Simulation summary

[DFT (PBEsol)] Ra2ZnBi2 (space group Ibam): theoretical smallest direct gap = 0.271 eV
[DFT (PBEsol)] SrLaAgSe3 (space group P21/m), (100) surface, 15.3 Å film: electron affinity = 4.0 eV
[r2SCAN meta-GGA] Ga₂AlNAs₂ (space group P3m1, #156): formation energy = -0.3 eV per atom
[BLYP] LaIrAl₃ (space group I4mm, #107): theoretical band gap = 0.0 eV
[r2SCAN meta-GGA] PtNi₄ (110) surface (space group I4/m, #87), 8.0 Å thick film: magnetic moment = 0.7 μB per atom
[r2SCAN meta-GGA] CrPO₅ (space group P4/n, #85), free-standing 2D crystal, 2-layer slab: ionization energy = 7.7 eV
[AM05] CaPd4P2 (space group P42/mnm): density of states within about 0.4 eV of the Fermi level = 0.513 states/eV per atom
[OFR2] RhGa4Al (space group I4/mcm): density of states within about 0.4 eV of the Fermi level = 0.356 states/eV per atom
[DFT (PBEsol)] Sc2Co2GeSi (space group P4mm): volume = 15 Å³ per atom
[MS-PBEl] MoMnGaC (space group P6₃mc, #186): density of states within about 0.4 eV of the Fermi level = 0.429 states/eV per atom, spin polarisation near the Fermi level = -39.98 %, largest spin moment on one atom = 2.326 μB
[PBEsol+DMFT] TaNi2S3 (space group P21/m), sheet, 1 layer: largest lasting moment of a d shell in the paramagnet = 0.214 μB, largest instantaneous moment of a d shell = 1.042 μB, mass enhancement of the quasiparticles = 1.481
[rVV10] ordered Cr₂Mo₀.₅W₀.₅S₂Se₄ (space group Cm, #8) (remark: doubtful): largest spin moment on one atom = 0.794 μB